Computed values

At the SevenNet-l3i5 (machine-learned potential) level, a neutral copper-site vacancy (VCu) in LiSr2CuO4 [No. 123] (32-atom cell, from the pure elements) shows a ΔEf of 3.85 eV.

At the v2-sregTM level, CuZn2Al [No. 139] shows an electronic DOS in a window of about ±0.2 eV centered on the Fermi energy of 0.319 states/eV per atom and an average Fermi velocity of 10.92 10⁵ m/s.

According to DFT-PBEsol, a neutral iron-site vacancy (VFe) in Mg2FeO4 [No. 141] (28-atom cell) has an electronic DOS in a window of about ±0.4 eV centered on the Fermi energy of 0.348 states/eV per atom, a spin polarization ratio near the Fermi energy of 50.84 %, a total spin moment per cell of 7.923 Bohr magnetons and a largest atomic spin magnetic moment of 2.990 Bohr magnetons.

According to r2SCAN+D3(BJ)-ATM, SrPd4Si [No. 51] has an electronic DOS in a window of about ±0.4 eV centered on the Fermi energy of 0.325 states/eV per atom.